Computed values

compound & space group & system & method & average C–O bond length over 2 bonds to the defect C [angstrom] \\
\hline
HfZrO4 & Pc & C on O's site next to Y on Hf's site, polar orthorhombic phase, Hf and Zr in alternate (001) planes, charge +1, at a 3-fold site of O, C1 symmetry & RPBE at r2SCAN's lattice & 1.507 \\